Tl2GeI4 (I4/mmm)
functional: PBEsol
formation enthalpy: -0.6 eV/atom

1T-PtSe2 (P-3m1)
functional: TM
remark: doubtful: it relaxed to a cell whose proportions differ from the given one's by over 8%
formation enthalpy: -0.4 eV/atom

Ca8Rh intermetallic (Fm-3m)
functional: HSE06
formation enthalpy: -0.2 eV/atom

BaMg3O4 (Cmmm)
functional: r²SCAN+rVV10
remark: doubtful: it includes the strain energy of another functional's geometry
formation enthalpy: -2.6 eV/atom

potassium silver thallium selenide (KAg2TlSe2) (P-3m1)
functional: LDA
formation enthalpy: -0.4 eV/atom

zinc carbide (Zn4C) (Pm-3m)
functional: PBEsol
formation enthalpy: 0.6 eV/atom

Pd4Ag2AlZn intermetallic (P4/mmm)
functional: PET-MAD-S 1.6 (machine-learned potential)
formation enthalpy: -0.5 eV/atom

Cs2CuCl3Br (I4mm)
functional: r²SCAN
formation enthalpy: -1.6 eV/atom

ordered HgS0.5Se0.5 (P3m1)
functional: LDA
remark: doubtful: it includes the strain energy of another functional's geometry
formation enthalpy: -0.2 eV/atom

hafnium palladium nickel silicide (Hf2PdNiSi4) (Pm)
functional: PET-OMat-S (machine-learned potential)
formation enthalpy: -0.4 eV/atom

gold lithium sulfide (AuLi2S2) (I4/mmm)
functional: rev-vdW-DF2
formation enthalpy: -0.8 eV/atom

GaIn5P3Sb3 (Pmm2)
functional: PBEsol
formation enthalpy: -0.1 eV/atom

MgPdGa intermetallic (P21/c)
functional: r²SCAN+SOC
remark: doubtful: it includes the strain energy of another functional's geometry
formation enthalpy: -0.5 eV/atom

copper cadmium gallium telluride (CuCd2GaTe4) (I-42m)
functional: PBEsol
formation enthalpy: -0.3 eV/atom

NbV3CN3 (P3m1)
functional: RPA@PBEsol
remark: doubtful: it includes the strain energy of another functional's geometry
formation enthalpy: -0.8 eV/atom

Lu2CoGa8 intermetallic (P4/mmm)
functional: PBEsol
formation enthalpy: -0.5 eV/atom